| formula | symmetry | system | method | remark | result |
|---|---|---|---|---|---|
| LiInRh4O8 (lithium indium rhodium oxide) | #216 | evaluated at temperature T = 300 K | r²SCAN | - | frequency ω at which the normalized cumulative κL reaches 50% 71 1/cm; frequency ω at which the normalized cumulative κL reaches 90% 196 1/cm |
| GeSb2Se4 | #160 | hole-type charge carriers | r2SCAN+SOC | The undoped crystal's own electrons and holes change the coefficient by 10 μV/K or more up to 10¹⁹ per cm³ at 300 K, up to 10²⁰ at 600 K and up to 10²⁰ at 900 K, and the second set's often at heavier doping and lower temperature too. Those values, of which some even have their sign reversed, hang on the gap, and on giving electrons and holes the same relaxation time. r2SCAN usually makes a gap too narrow. HSE06 gives these bands a gap of 0.08 eV | max. power factor/τ (T = 300 K) 6.7 ×10¹⁰ W/(m K² s); max. power factor/τ (T = 600 K) 17 ×10¹⁰ W/(m K² s); max. power factor/τ (T = 900 K) 26 ×10¹⁰ W/(m K² s) |
| GaAlTe3 (gallium aluminum telluride) | #9 | - | r2SCAN and r2SCAN+rVV10 | - | static relative permittivity 11.7 |
| yttrium oxytelluride | #139 | - | r²SCAN | - | frequency ω of the strongest infrared-active mode 370 1/cm; intensity of the strongest IR band 2786 km/mol; total infrared intensity 4384 km/mol; max. polar LO freq. 566 1/cm |